Calculated properties

When a Ga vacancy near the interface of Al2O3 on Ga-terminated GaAs(001) (9.0 Å into the GaAs from interface 2, the lower cation-terminated (001) face of GaAs against Al2O3, at a site bonded to 4 As) is calculated with HSE06 hybrid DFT (remark: one site in one model; a metastable level; the defect moves or rebonds away from this site; not converged with the cell's size; this method missed its lab check; includes rebonding), the vertical transition level relative to the valence band maximum of GaAs, q = 0 → +1 is 0.43 eV, the relaxation energy after the vertical transition from charge 0 to +1 is 0.48 eV and the ΔQ = (Σ mi ΔR_i²)^½ between charge states +1 and 0 is 11.3 amu^½ Å.